DFT results

Calculations on a-In-Ga-Zn-O (In:Ga:Zn = 3:1:1) containing an O_i defect (site with a peroxide local minimum at q = 0, O–cation distances 2.19 Å (In) and 2.25 Å (In) at one end, 2.05 Å (Zn) and 2.23 Å (In) at the other) with HSE06 (remark: a learned potential made the glass; not checked against measurements, and a related check on crystals missed; a single hole may be bound too weakly; one site in one model) yield a (0/−1) defect level below the bottom of the conduction band of 0.21 eV and a (0/−1) defect level above the top of the valence band of 1.98 eV.
Calculations on nitrogen substituting for oxygen in amorphous InGaZnO₄ (at an O site originally bonded to Ga at 1.88 Å, Zn at 2.06 Å, Ga at 2.15 Å, In at 2.18 Å) with HSE06 (remark: a learned potential made the glass; not checked against measurements, and a related check on crystals missed; the RPA puts such levels lower in energy; one site in one model; may include the glass's own relaxation; includes a lasting rearrangement of the glass) yield a (+1/−1) defect level below the bottom of the conduction band of 1.01 eV.